First-principles data

Within DFT (r2SCAN), a Ga atom (with a share of the trapped electrons; neighbours O at 1.87, 1.88 and 1.92 Å; nearest metal Ga at 2.40 Å; 4.55 Å from the defect) at an O vacancy holding one H (charge -1; as H on metal; the missing O was bonded to 1 In and 2 Ga; nearest metals Ga at 1.6 Å, In at 2.1 Å, Ga at 2.5 Å, Zn at 3.4 Å and In at 3.5 Å) in low-density a-InGaZnO4 (ρ = 5.53 g/cm³) (remark: such values missed their lab check; a learned potential made the glass; metals trap two of the electrons, and in HSE06 such forms are almost never as stable as charge +1; includes a lasting rearrangement of the glass) is found to have a C_Q(⁷¹Ga) of -23.4 MHz and a quadrupolar asymmetry parameter ηQ of 0.61.